| formula | system | method | remark | result |
|---|---|---|---|---|
| clean Ru(0001) surface | reaction [C6H4N3]H* + Hf(NMe2)4 → [C6H4N3]Hf(NMe2)3* + HNMe2 (Hf(NMe2)4 = tetrakis(dimethylamido)hafnium) at a full inhibitor layer of benzotriazole (bound by benzotriazole → C6H5N3*; 1.9 per nm²), 1.57 nm² cell | optB88-vdW//r²SCAN+rVV10 | not checked against measurements | final-state energy with products adsorbed, relative to reactants at infinite separation -1.47 eV; E(separated products) − E(separated reactants) -1.19 eV |
| the reaction CH3OH* → CH3* + OH* on Mo(110) precovered with 6.2 Br per nm² | 1.12 nm² cell | r²SCAN+rVV10//rev-vdW-DF2 | not checked against measurements | surface reaction energy ΔE, each adsorbate in its own cell -1.52 eV |